First-principles data

| compound | space group | case | functional | remark | result |
|---|---|---|---|---|---|
| tetragonal ordered W<sub>0.25</sub>Mo<sub>0.75</sub>Ge<sub>1.25</sub>Si<sub>0.75</sub> | #99 | V<sub>W</sub><sup>0</sup> defect, 48-site supercell | DFT (r2SCAN) | - | average nearest-neighbor outward relaxation at the defect site -0.034 Å; largest displacement magnitude among host-lattice atoms 0.078 Å |
| orthorhombic La<sub>3</sub>YSb<sub>3</sub>Bi | #71 | - | hybrid DFT (HSE06) | doubtful: it includes the strain energy of another functional's geometry | energy relative to the composition-weighted average of La<sub>4</sub>Sb<sub>3</sub>Bi and Y<sub>4</sub>Sb<sub>3</sub>Bi in their I4/mmm forms 18.72 meV/atom |
| RuCo4In3 | P4/mmm | - | DFT (PBEsol) | - | a-axis lattice constant 3.016 Å; unit cell dimension c 12.32 Å; volumetric mass density 10.09 g cm⁻³; mean NN distance 2.606 Å; average distance from In to its 12 nearest neighbors 2.783 Å |
| monoclinic ordered Na<sub>0.5</sub>Li<sub>0.5</sub>HS | #5 | - | hybrid DFT (HSE06) | - | a-axis lattice constant 5.791 Å; b-axis length 5.781 Å; unit cell dimension c 6.699 Å |
| tetragonal Y<sub>3</sub>ZnAl<sub>2</sub> | #123 | - | DFT (r2SCAN) | - | density of states within about 0.4 eV of the Fermi energy 0.515 states/eV per atom |
| tetragonal MgAc<sub>2</sub>O<sub>4</sub> | #139 | V<sub>Mg</sub><sup>0</sup> defect, 35-site supercell | DFT (LDA) | doubtful: the moment doesn't fit the electron count, so bands are partly filled on this k-mesh | theoretical largest spacing between adjacent energy levels near the Fermi level 2.289 eV; theoretical HOMO-LUMO gap 0.000 eV |
| hexagonal BaIrGa<sub>2</sub> | #194 | (10-10) surface, 7.4 Å thin film | r2SCAN+D3(BJ)-ATM+SOC | - | density of states within about 0.2 eV of the Fermi energy 0.857 states/eV per atom |
| monoclinic Rb<sub>2</sub>NaMnO<sub>4</sub> | #11 | N<sub>O</sub> defect (site 1 of 3), substitution level 1/16 | DFT (r2SCAN) | - | substitution energy E<sub>sub</sub> 3.75 eV |